When a substitutional Ti impurity at the vanadium site (Ti_V) (site 1 of 2) in Mo5V3N8 (space group P-6m2) (11.1% Ti) is calculated with HSE, the electronic density of states near the Fermi level (within about 0.4 eV) is 0.324 states/eV per atom.
When ScYSe2 (space group R3m) is calculated with r²SCAN+SOC, the electronic density of states near the Fermi level (within about 0.4 eV) is 0.441 states/eV per atom.
When a neutral P vacancy (V_P) in La3PSe2 (space group Immm) (30-atom cell, from the pure elements) is calculated with GGA-PBEsol, the formation energy E_f is 3.97 eV.
When a neutral Na vacancy in Na2ThF6 (space group P-31m) (27-atom cell) is calculated with r²SCAN, the net spin magnetisation per cell is 1 μB and the maximum spin magnetic moment on a single atom is 0.074 μB.
We ran r²SCAN on In3GaAs2Sb2 (space group C2) and found that its lattice constant a is 13.82 angstrom, its b lattice parameter is 6.237 angstrom and its unit-cell edge length c is 6.231 angstrom.
When Ti2CoIn (space group P-1) is calculated with HSE03, the theoretical electronic band gap is 0.00 eV.
When Ti3Hf5C2N4 (space group P1) is calculated with r²SCAN, the average nearest-neighbor distance around Ti (CN = 4) is 2.184 angstrom.
When a neutral Se vacancy (next to 2 Cd and 2 Mg) in MgCd4S3Se2 (space group P1) (30-atom cell, from the pure elements) is calculated with MACE-MPA-0 (machine-learned potential), the formation energy E_f is 3.20 eV.